Simulation summary

compound & space group & case & method & remark & result \\
\hline
Y2Si3Ge3 & C2/m & - & r2SCAN & - & a 21.06 Å; lattice parameter b 3.926 Å; c 7.680 Å; crystallographic density D$_x$ 5.019 g/cm^3; average nearest-neighbour interatomic distance 2.536 Å; conventional-cell β 90.03 deg \\
chromium phosphide & I4$_1$md & - & HSE06 & - & DOS near E$_F$ (about ±0.2 eV) 0.597 states/eV per atom; average electron speed at the Fermi level 3.624 10⁵ m/s \\
Rb-Li-Ac-Bi compound RbLi2AcBi2 & C2/m & - & SevenNet-l3i5 (machine-learned potential) & - & modulus of rigidity (Hill average) 5.03 GPa; E$_{VRH}$ 13.43 GPa; elastic constant C$_{11}$ 22.95 GPa; elastic constant C$_{12}$ 5.32 GPa; elastic constant C$_{13}$ 12.37 GPa; elastic constant C$_{33}$ 15.56 GPa \\
LaRhBN & P4/nmm & - & r²SCAN+SOC & doubtful: it includes the strain energy of another functional's geometry & ΔH$_f$ -1.25 eV/atom \\
MgZr5In6 & P-1 & Sc substituting for Zr (next to 8 In, 1 Mg and 3 Zr), 1 in 10 & r2SCAN & - & substitution energy E$_{sub}$ -0.24 eV \\
L12 VCo$_3$ & - & Cr dopant on a vanadium site (Cr$_{\mathrm{V}}$), site fraction 1/8 & r²SCAN+rVV10 & - & DOS near E$_F$ (about ±0.4 eV) 0.810 states/eV per atom \\
cesium rubidium iron fluoride (Cs$_2$RbFeF$_6$) & Fm$\bar{3}$m & Cd dopant on a Fe site (Cd$_{\mathrm{Fe}}$), site fraction 1/4 & PBEsol & - & net μ$_{spin}$ per cell 14 Bohr magnetons; largest local spin magnetic moment μ$_{spin}$ 3.747 Bohr magnetons \\
vanadium rhodium silicide (V$_6$RhSi) & Pm$\bar{3}$ & Ga dopant on a Si site (Ga$_{\mathrm{Si}}$), site fraction 1/4 & MS0 & doubtful: it includes the strain energy of another functional's geometry & substitution energy E$_{sub}$ 0.31 eV \\
intermetallic Ni$_2$AuIn & I$\bar{4}$m2 & (100)-oriented surface, 7.6 Å thick film & LDA & - & DOS near E$_F$ (about ±0.2 eV) 0.876 states/eV per atom \\
molybdenum cobalt silicide (MoCoSi) & F$\bar{4}$3m & (110)-oriented surface, 3.9 Å thick film & PBEsol & - & magnetization M 0.03 μB/atom \\
tantalum niobium carbide (TaNbC) & P3m1 & neutral Ta on the Nb site (Ta$_{\mathrm{Nb}}$), relative to the pure elements, supercell of 27 atoms & PBEsol & - & E$_{form}$ -0.14 eV \\
lanthanum yttrium selenide (La$_3$Y$_2$Se$_6$) & C2/m & Te dopant on a Se site (Te$_{\mathrm{Se}}$) (next to 3 Y), site fraction 1/18 & SG4 & doubtful: it includes the strain energy of another functional's geometry & substitution energy E$_{sub}$ 0.80 eV \\
intermetallic Cu$_3$Sn & I4/mmm & Ni dopant on a Cu site (Ni$_{\mathrm{Cu}}$) (site 2 of 2), site fraction 1/24 & HSE06 & - & DOS near E$_F$ (about ±0.4 eV) 0.206 states/eV per atom \\
intermetallic Ti$_4$NiZn & P4/mmm & (101)-oriented surface, 11.4 Å thick film & PBEsol & - & DOS near E$_F$ (about ±0.2 eV) 0.977 states/eV per atom \\
intermetallic Pd$_2$CuAl$_4$ & P4/mmm & Cd dopant on an Al site (Cd$_{\mathrm{Al}}$), site fraction 1/16 & BEEF-vdW & - & DOS near E$_F$ (about ±0.4 eV) 0.308 states/eV per atom \\
Zr5Ge3N & P63/mcm & B substituting for N, 1 in 4 & PBEsol & - & DOS near E$_F$ (about ±0.4 eV) 0.489 states/eV per atom \\